Simulation summary

ordered Zn0.5Hg0.5S in P3m1 by GGA-PBE → bulk modulus 57 GPa
ordered Sb2S1.5Se1.5, freestanding sheet by HSE (remark: doubtful) → electron affinity 4.41 eV
ordered Sn0.5Si0.5O2 in P-3m1 by PBE0@PBE → calculated band gap 4.27 eV
NaAuBr2 in R-3m, P = 1 GPa by GLLB-SC (remark: doubtful) → hole mass (harmonic mean over directions) 1.064 m_e
InGaB2N4 in I-4, P = 10 GPa by GGA-PBEsol → volume 8.6 Å³ per atom
WS2 in P63/mmc, (0001) in-plane biaxial strain of -0.5% by PBE+D3(BJ) → lowest optical phonon at the zone centre (negative if imaginary) 30.52 cm⁻¹, mean electronic relative permittivity 11.57; vs expt.: unstrained WS2 (3R, R3m): electronic permittivity 19 (in the basal plane, 298 K, derived from reflectance at 0.83 um)
LiSr3NbO6 in R-3c by PBE0@PBE → calculated smallest direct gap 5.964 eV
TaSi3C2Ge2 in Cm by LAK → density of states within about 0.2 eV of the Fermi level 0.155 states/eV per atom
NaCl-type KI by DFT-LDA → calculated band gap 3.90 eV; vs expt.: band gap 6.0 eV (rocksalt)
SrCaCd4Bi4 in P2/m, -3% biaxial strain in the (001) plane by GGA-PBEsol → energy relative to the unstrained cell 12.26 meV/atom, mean in-plane stress, positive in tension -2.030 GPa
ordered WS1.5Te0.5 in Pmc21, -2.4% uniaxial deformation along [100] by r2SCAN+rVV10 (remark: doubtful) → electron effective mass 0.47 electron masses
Ga3Al2P4As in Cm by GGA-PBEsol → hole mass (harmonic mean over directions) 0.262 m_e